Task: estimate the r2SCAN meta-GGA result for Cu interstitial migration in Ti (space group P6$_{3}$/mmc).
Answer: magnetic moment of Cu (at the transition state) 0.0 μB, relaxation volume (at the transition state) 14.7 Å³ and shortest Cu-Ti distance (at the transition state) 2.27 Å

Task: estimate the r2SCAN meta-GGA result for the lutetium germanide Lu$_{3}$Ge$_{4}$ (space group Cmcm) (r2SCAN-optimized geometry with lattice parameters a < b < c).
Answer: product ρλ of resistivity and mean free path (constant mean free path, along a) 22.3 ×10⁻¹⁶ Ω m², product ρλ of resistivity and mean free path (constant mean free path, along b) 35.3 ×10⁻¹⁶ Ω m², product ρλ of resistivity and mean free path (constant mean free path, along c) 25.6 ×10⁻¹⁶ Ω m² and product ρλ of resistivity and mean free path (constant mean free path, from the conductivity's mean over directions) 26.7 ×10⁻¹⁶ Ω m²

Q: What does DFT-LDA give for rocksalt-structured Al$_{0.67}$Sc$_{0.33}$N with substitutional Lu at a cation fraction of 2.08% (cell and ions relaxed to zero stress, single Al$_{31}$Sc$_{16}$LuN$_{48}$ SQS cell) (remark: not checked against measurements)?
A: The lattice constant a is 4.193 Å.

Q: What does optB88-vdW//rev-vdW-DF2 give for CCCCC* dissociation into CCC* and C2* on Mo(321) (remark: not checked against measurements)?
A: The reaction energy (each species adsorbed separately) is -0.60 eV.

Q: What does r2SCAN meta-GGA give for tetragonal (P42/nmc) Hf0.5Zr0.5O2 with La on 12.5% of the cation sites and compensating vacancies on 3.12% of the O sites (clamped to the polar phase's (111) plane at -2% biaxial strain, in its own lowest orientation, one quasi-random Hf14Zr14La4O62 cell) (remark: not checked against measurements; the tetragonal cell is distorted, and is tetragonal only on average)?
A: The shortest edge of the pseudocubic cell is 5.164 Å, the middle edge of the pseudocubic cell is 5.180 Å and the longest edge of the pseudocubic cell is 5.182 Å.

Task: estimate the harmonic transition-state theory on rev-vdW-DF2 result for the reaction HCl* → Cl* + H* on Ni/Si-terminated NiSi(010) (axes b < a < c) (remark: this method missed its lab check on barriers).
Answer: log10 of the forward rate constant in s⁻¹ (200 °C) 11.7, log10 of the forward rate constant in s⁻¹ (300 °C) 11.7, log10 of the forward rate constant in s⁻¹ (400 °C) 11.7, log10 of the backward rate constant in s⁻¹ (300 °C, per site at unit coverages) -0.4 and log10 of the reaction probability per collision from the gas (300 °C) -0.5

Q: What does HSE06-D3(BJ)//r2SCAN+rVV10 with a CCSD(T) cluster correction give for the etch step (*O)SiF3 + HF(g) + HF(g) → *OH + HF(g) + SiF4(g) (HF breaking the last Si-O back bond, with a second HF as the proton's relay; once the site has reacted with 1 HF) on (0001)-oriented α-quartz (SiO$_{2}$) with surface fluorine at an areal density of 9.7 atoms/nm² (1.44 nm² surface cell) (remark: not checked against measurements; a lower adsorbed state, with the proton already passed, may exist)?
A: The co-adsorption energy of both molecules before reaction (negative if bound) is -0.51 eV.

Task: estimate the ωB97M-V/SMD//B3LYP-D4 result for the second intermediate in the aqueous cleavage of the Ge-O bond of Ge(OH)F2-OGe(OH)3 (a cluster model of GeO2) by F⁻ (3 further explicit waters, etchant at 1 mol/L, associative path; at this point: adduct).
Answer: Ge-O Wiberg bond order (bond to the leaving group) 0.62, intrinsic atomic orbital charge on the central Ge 1.80 e and intrinsic atomic orbital charge on the leaving O -0.97 e

Q: What does r2SCAN+rVV10 give for a freestanding (100)-oriented ZrO$_{2}$ thin film 4 cation layers thick, cut from the ferroelectric orthorhombic Pca2_1 phase (polar c axis, coverage of 2 H$_{2}$O per 26 Å² on each face) (remark: not checked against measurements; sensitive to the arrangement of H; the k-mesh can miss a band edge)?
A: The ionisation energy (mean of both faces) is 6.46 eV, the electron affinity (mean of both faces) is 1.82 eV and the theoretical band gap (counting any surface states) is 4.6 eV.

Q: What does transition-state theory with Eckart tunneling on r2SCAN-D4//ωB97X-D3(BJ) give for the exchange reaction HfCl$_{4}$(g) + Al(C$_{2}$H$_{5}$)$_{3}$(g) → Hf(C$_{2}$H$_{5}$)Cl$_{3}$(g) + Al(C$_{2}$H$_{5}$)$_{2}$Cl(g) (remark: not checked against measurements; a lower saddle may exist; overstated, as the saddle lies below the reactants)?
A: The log10 of the rate constant in cm³ molecule⁻¹ s⁻¹ (100 °C, high-pressure limit) is -14.2, the log10 of the rate constant in cm³ molecule⁻¹ s⁻¹ (200 °C, high-pressure limit) is -14.5, the log10 of the rate constant in cm³ molecule⁻¹ s⁻¹ (300 °C, high-pressure limit) is -14.6 and the log10 of the rate constant in cm³ molecule⁻¹ s⁻¹ (400 °C, high-pressure limit) is -14.6.

Q: What does r2SCAN+rVV10 give for a C atom (bonded to H, O and C) of gaseous butanal (free molecule)?
A: The bond length C-H is 1.11 Å, the bond length C-O is 1.20 Å and the bond length C-C is 1.50 Å.

Task: estimate the r2SCAN on r2SCAN+rVV10 geometries result for one H2O molecule in amorphous Al3O3N (remark: not checked against measurements; a learned potential made the glass; for the intact gas, which may also react with the glass).
Answer: solution energy at the lowest site (from the free gas, negative if bound, median over 5 cells) 0.04 eV

Task: estimate the r2SCAN ΔSCF on r2SCAN+rVV10 geometries result for a Si atom (in Cl4Si2; bonded to 3 Cl and Si, and to N of the surface) of the adsorbed product of the step N-H* + N-Si(SiCl3)Cl2* → (N)2Si(SiCl3)Cl* + HCl (earlier: Si2Cl6 binds at N-H and loses Cl as HCl; SiCl3 = trichlorosilyl) on β-Si$_{3}$N$_{4}$ (0001) with surface densities of 6.0 nm⁻² for NH$_{2}$ and 6.0 nm⁻² for NH (adsorption density 0.67 nm⁻²) (remark: not checked against measurements; the product may have lower forms).
Answer: core-level Si 2p3/2 binding-energy shift (relative to Si bonded to 3 Cl and Si in gaseous Si2Cl6) -3.13 eV, initial-state part of the Si 2p3/2 shift (relative to Si bonded to 3 Cl and Si in gaseous Si2Cl6) -2.03 eV and final-state (screening) part of the Si 2p3/2 shift (relative to Si bonded to 3 Cl and Si in gaseous Si2Cl6) -1.10 eV

Q: What does PBEsol + Landauer transport give for the Ir2Si-terminated MnP-type IrSi(101) / 4 atomic planes of hcp Ru(0001) / Ir2Si-terminated MnP-type IrSi(101) junction (stack read upward, surface meshes matched 3:12:3 by count, imposed strain up to 2.8%, close-packed rows and the two electrodes each aligned) (remark: the same calculation in r2SCAN missed its lab check on sharp joins of pure metals; an idealized interface; may not be converged; a lower structure may exist)?
A: The specific resistance is 7.73 fΩ m², the mean electron reflection probability is 64.0 % and the Landauer conductance per area is 0.08279 ×10¹⁵ S/m².

Q: What does RPBE give for a pseudomorphic Rh overlayer on clean TiC(100) (remark: the same calculation in r2SCAN+rVV10 missed its lab check on wetting)?
A: The energy per atom to add monolayer 1 from the unstrained bulk metal (negative if it wets) is 0.34 eV, the energy per atom to add monolayer 2 from the unstrained bulk metal is 0.32 eV, the energy per atom to add monolayer 3 from the unstrained bulk metal is 0.16 eV, the change in surface energy from the first monolayer, against the bulk metal is 0.59 J/m² and the binding energy per atom of the first monolayer against free atoms (positive if bound) is 4.64 eV.

Task: estimate the ωB97M-V//r2SCAN+rVV10 result for the reaction Hf(NEtMe)4 → Hf(NEtMe)3* + NEtMe* (Hf(NEtMe)4 = tetrakis(ethylmethylamido)hafnium) on bare amorphous HfO2 (1.19 nm² cell) (remark: not checked against measurements; one patch of a glass that a learned potential made).
Answer: reaction energy (from the separated reactants to the adsorbed products, with the surface annealed) -4.85 eV